Task: estimate the GGA-PBEsol result for NiSiV in F-43m, No. 216.
Answer: lattice constant a 5.420 Å, calculated density 5.745 g cm⁻³ and ⟨dNN⟩ 2.347 Å

Task: estimate the GGA-PBEsol result for HfO4Ti in C2/m, No. 12 (ε_[010] = +1.5%, uniaxial).
Answer: lattice constant a 10.73 Å, cell length b 3.977 Å, c 7.682 Å, calculated density 6.290 g cm⁻³, ⟨dNN⟩ 1.943 Å and minimum distance from Ti to its nearest neighbors 1.870 Å
In experiments on unstrained HfO4Ti (Pbcn), the density is 7.21 g/cm³.

Q: What does r²SCAN give for InPbSi in P63/mmc, No. 194?
A: The lattice constant a is 5.182 Å, the c is 6.357 Å, the calculated density is 7.865 g cm⁻³, the ⟨dNN⟩ is 3.054 Å, the minimum distance from Pb to its nearest neighbors is 2.992 Å and the longest Pb–neighbour distance in the first coordination sphere is 3.388 Å.

Task: estimate the GGA-PBEsol result for AuRb in Pm-3m, No. 221.
Answer: lattice constant a 4.038 Å, calculated density 7.122 g cm⁻³ and ⟨dNN⟩ 3.497 Å
Experimentally, it has a = 4.093 Å (CsCl type) and a density of 6.78 g/cm³ (CsCl type).